DFT results

| Compound | Space group | Case | Functional | Remark | Result |
|---|---|---|---|---|---|
| CdZn3S3Te | P3m1 | -1.5% uniaxial strain along [1-100] | PET-MAD-S 1.6 (machine-learned potential) | - | mean atomic volume 23 Å3/atom |
| Al2SSe2 | Cc | +1% biaxial strain in the (010) plane | PBEsol | - | ΔE vs. the undeformed cell 0.992 meV/atom; average in-plane stress (σxx + σyy)/2 (tensile > 0) 0.663 GPa |
| BaMgAu2Zn | I-4m2 | - | optB86b-vdW | - | formation energy from the elements -0.6 eV atom⁻¹ |
| CuGaAl | I4mm | - | r2SCAN | - | in-plane ρλ product 6.210 10⁻¹⁶ Ω m²; out-of-plane (c-axis) ρλ product 6.327 10⁻¹⁶ Ω m² |
| In6PSb5 | Pmm2 | - | HISS | - | calculated minimum vertical band gap 0.481 eV |
| YCo4Ga | F-43m | -2% uniaxial strain along [001] | r2SCAN | - | frequency of the lowest Γ-point optical mode (negative values denote imaginary frequencies) 103.9 cm^-1 |
| Ta2Zr2GeSi | P4mm | - | mBEEF | - | mean atomic volume 18 Å3/atom |
| MgRuAs | P4/nmm | - | MACE-MPA-0 (machine-learned potential) | - | frequency of the lowest Γ-point optical mode (negative values denote imaginary frequencies) 116.2 cm^-1 |
| SrH2PbO2Cl2 | Cm | - | PBEsol | - | average electronic part of the relative permittivity 3.782; directionally averaged long-wavelength refractive index 1.945 |
| Al6P3As2Sb | P3m1 | - | r2SCAN | without LO-TO splitting | highest-frequency Γ mode without LO–TO splitting 462 cm^-1 |
| BaGa3Al | I4mm | - | PBEsol | - | mean atomic volume 22 Å3/atom |
| SrNi2Al3 | P6/mmm | - | r2SCAN | - | mass density 4.622 g/cc; average distance from each atom to its closest neighbor 2.631 Å; a-axis lattice constant 5.505 Å; cell parameter along the c axis 3.915 Å; average distance from the Ni site to its 6 nearest neighbors 2.521 Å |
| Sc6NiRu2Ir3 | C2/m | - | PBEsol | doubtful: it relaxed to a cell whose proportions differ from the given one's by over 8% | mean atomic volume 16 Å3/atom |
| Sc2AlN3 | P-3m1 | +1.6% equibiaxial strain in (0001) | HSE06 | - | calculated minimum vertical band gap 3.008 eV |
| Zn3PdAg | C2/c | constrained to the Ni3PdAg lattice | r2SCAN+rVV10 | - | DOS within ~0.2 eV of EF 0.259 states/eV per atom |
| YCd2SbO6 | R3 | sheared by +2.25% between the [0001] and [11-20] axes | HSE06 | - | calculated minimum vertical band gap 3.526 eV; ΔE vs. the undeformed cell 1.571 meV/atom; shear stress 1.708 GPa |
| CaMg2Au3 | P4/mmm | - | HSE06 | - | mean atomic volume 20 Å3/atom |
| SrFeCoP2 | I-4m2 | - | rMS-RPBEl | - | mean atomic volume 17 Å3/atom |
| Sc2AsTe | P63/mmc | -3% biaxial strain in the (0001) plane, other dimensions held | r2SCAN | without LO-TO splitting | highest-frequency Γ mode without LO–TO splitting 284 cm^-1 |
| GaAl3N4 | P3m1 | - | r2SCAN | - | frequency of the lowest Γ-point optical mode (negative values denote imaginary frequencies) 139.1 cm^-1; average κL at 300 K 161.9 W m⁻¹ K⁻¹; 300 K lattice thermal conductivity (LTC) transverse to the c axis 199.5 W m⁻¹ K⁻¹; lattice thermal conductivity κL along c at 300 K 86.80 W m⁻¹ K⁻¹; Tr(κL)/3 at 300 K with zero isotopic mass variance 168.4 W m⁻¹ K⁻¹ |
| Pt5Au | P2/m | - | PBEsol | - | DOS within ~0.4 eV of EF 1.311 states/eV per atom; maximum zone-centre phonon frequency ω_max of the modelled cell 194.1 cm^-1 |
| K2ZnSiTe4 | I-42m | - | PBEsol | - | effective mass of electrons 0.31 m_0 |
| Mg3Rh2Cu | Cmmm | - | LDA | doubtful: it includes the strain energy of another functional's geometry | formation energy from the elements -0.4 eV atom⁻¹ |
| NbRuNiCu | Pmmm | - | MACE-MPA-0 (machine-learned potential) | - | frequency of the lowest Γ-point optical mode (negative values denote imaginary frequencies) 139.2 cm^-1 |